Simulation summary

According to r²SCAN+U+rVV10, CsKCoI$_4$ (P2$_1$/m) has a magnetic moment of 0.00 μB per atom. At the r²SCAN+U level, Mn$_3$O(PO$_4$)$_3$ (P2$_1$/m) shows a magnetic moment of 0.53 μB per atom. According to r²SCAN, TiCo3Ga2 (P-3m1) has a magnetic moment of 0.00 μB per atom. At the r²SCAN+rVV10 level, K$_3$CeU$_2$S$_6$ (C2/m) shows a magnetic moment of 0.58 μB per atom.